Formula & Space group & Theory & Remark & Highest phonon wavenumber at q = 0 (without LO–TO splitting) [cm⁻¹] \\
\hline
orthorhombic Mn$_2$Fe$_3$ & Fmmm & PET-OMat-S (machine-learned potential) & without LO-TO splitting & 295 \\